* Ge2N2O in Cmc21: DFT-PBEsol (remark: doubtful: two programs disagree under PBEsol) heat of formation -0.62 eV atom⁻¹
* MgScZr2 in P4mm: DFT-PBEsol heat of formation -0.01 eV atom⁻¹
* LiZn2GaS4 in I-42m: DFT-r2SCAN heat of formation -1.10 eV atom⁻¹
* niobium indium carbide MAX phase in P6₃/mmc, hexagonal: DFT-r2SCAN heat of formation -0.55 eV atom⁻¹
* GaVO4 in I41/a: DFT-PBEsol heat of formation -2.05 eV atom⁻¹
* La2Y2BiSb in Imma: DFT (LDA) (remark: doubtful: it includes the strain energy of another functional's geometry) heat of formation -0.79 eV atom⁻¹
* NaTlTe₂ in R3̄m, rhombohedral: DFT-PBEsol heat of formation -0.30 eV atom⁻¹
* YLu₃C₂F₄ in Cm, monoclinic: PET-MAD-S 1.6 (machine-learned potential) heat of formation -2.68 eV atom⁻¹
* ZrNb5N6 in R32: DFT-PBEsol heat of formation -1.36 eV atom⁻¹
* Ca₂CuZn₃ in R3̄m, rhombohedral: SG4 heat of formation -0.19 eV atom⁻¹
* CaCd₂ZnTe₄ in R3m, rhombohedral: DFT-PBEsol heat of formation -0.58 eV atom⁻¹
* BClBrI in P21/m: PET-OMat-S+D3(BJ) (machine-learned potential) heat of formation -0.77 eV atom⁻¹
* NaCa2PO in P4/mmm: MACE-MPA-0+D3(BJ) (machine-learned potential) heat of formation -1.76 eV atom⁻¹
* Ta₂Al in Cmcm, orthorhombic: optB86b-vdW (remark: doubtful: it includes the strain energy of another functional's geometry) heat of formation -0.12 eV atom⁻¹ [experimental value: Ta2Al (P42/mnm): formation enthalpy -0.118 eV/atom (298 K, Knudsen effusion mass spectrometry)]
* TaNi in P4/nmm, tetragonal: DFT (LDA) heat of formation -0.25 eV atom⁻¹
* HfScCu in I4mm, tetragonal: PET-MAD-S 1.6 (machine-learned potential) heat of formation -0.13 eV atom⁻¹
* BaSrAsBr in R3m, rhombohedral: LAK heat of formation -1.82 eV atom⁻¹
* SrHfPd₂ in P4/mmm, tetragonal: OFR2 heat of formation -0.60 eV atom⁻¹
* MgZn5S3Se3 in P3m1: r2SCAN-L heat of formation -0.96 eV atom⁻¹
* Ta₃CN₂ in Ima2, orthorhombic: DFT-HSE06 (remark: doubtful: it includes the strain energy of another functional's geometry) heat of formation -1.01 eV atom⁻¹
* LaInS3 in Pnma: mBEEF heat of formation -1.53 eV atom⁻¹
* ordered AgIn₀.₅Ga₀.₅S₂ in I4̄, tetragonal: SCAN (remark: doubtful: it includes the strain energy of another functional's geometry) heat of formation -0.60 eV atom⁻¹
* SrAu₂Sn in R3̄m, rhombohedral: DFT (LDA) heat of formation -0.56 eV atom⁻¹
* Zn₃Al₃SbAs₂Se₃ in Cm, monoclinic: PBEsol+D3 heat of formation -0.49 eV atom⁻¹
* ordered Hg₀.₅Zn₀.₅GeBi₂ in I4̄, tetragonal: PBEsol+D3(BJ) (remark: doubtful: it includes the strain energy of another functional's geometry) heat of formation 0.27 eV atom⁻¹
* zinc germanium nitride in R3m, rhombohedral: PET-MAD-S 1.6 (machine-learned potential) heat of formation -0.19 eV atom⁻¹
* Al₄AsS₃ in I4/mmm, tetragonal: r2SCAN+rVV10 heat of formation -0.62 eV atom⁻¹
* CdCuOS in P4/nmm, tetragonal: DFT-PBEsol heat of formation -0.46 eV atom⁻¹
* InAlTe₃ in Cmc2₁, orthorhombic: DFT (LDA) heat of formation -0.30 eV atom⁻¹
* ordered AlP₀.₂₅As₀.₅Sb₀.₂₅ in P4̄2m, tetragonal: vdW-DF3-opt2 heat of formation -0.43 eV atom⁻¹
* MoPtS2Te2 in P3m1: r2SCAN+rVV10 heat of formation -0.45 eV atom⁻¹
* InGa6P5As2 in R3m: PET-MAD-S 1.6 (machine-learned potential) heat of formation -0.45 eV atom⁻¹